[LDA] LaPd4Ga (No. 65): density of states within about 0.4 eV of the Fermi energy = 0.356 states/eV per atom
[r²SCAN] 1T-NbSe2 (No. 164): density of states within about 0.4 eV of the Fermi energy = 0.525 states/eV per atom
[r²SCAN] ordered W1.5Mo1.5Al (No. 25), In-for-Al substitution (In_Al) (site 1 of 2), 1 in 8: density of states within about 0.4 eV of the Fermi energy = 0.404 states/eV per atom
[HSE06] Al2In2BN2As3 (No. 6): density of states within about 0.4 eV of the Fermi energy = 0.086 states/eV per atom
[HISS] LaCoGa6 (No. 123), In-for-Ga substitution (In_Ga) (next to 2 Co and 3 Ga), 1 in 24: density of states within about 0.4 eV of the Fermi energy = 0.246 states/eV per atom
[PBEsol] YAuAl (No. 62), Ga-for-Au substitution (Ga_Au), 1 in 8: density of states within about 0.4 eV of the Fermi energy = 0.548 states/eV per atom
[HSE06] Mg2MnIr5B2 (No. 127), Cu-for-Ir substitution (Cu_Ir) (4-fold site), 1 in 20 (remark: not the ground state): density of states within about 0.4 eV of the Fermi energy = 0.230 states/eV per atom, spin polarisation near the Fermi level = 4.63 %, highest spin magnetic moment among all atomic sites = 4.050 μB
[MVS] Cr5Rh (No. 123), Mo-for-Cr substitution (Mo_Cr) (13-fold site), 1 in 20 (remark: doubtful): density of states within about 0.4 eV of the Fermi energy = 0.680 states/eV per atom, spin polarisation near the Fermi level = 60.01 %, net spin magnetic moment per cell = 12.76 μB, highest spin magnetic moment among all atomic sites = 3.200 μB